DFT results

Formula	Symmetry	Case	Functional	Remark	Defect formation energy [eV]
CrNbN	P4/nmm	neutral N_Cr, 24-atom cell, from the pure elements	OFR2	doubtful: it includes the strain energy of another functional's geometry	1.60
KHO	P21/c	neutral He interstitial, 24-atom cell, from the pure elements	HSE06	-	0.52
NiPdGe	P4/nmm	neutral Heᵢ, 24-atom cell, from the pure elements	PET-OMat-S (machine-learned potential)	-	24.20
Li6PO5Cl	F-43m	neutral Li vacancy, 52-atom cell, from the pure elements	BEEF-vdW	doubtful: it includes the strain energy of another functional's geometry	4.47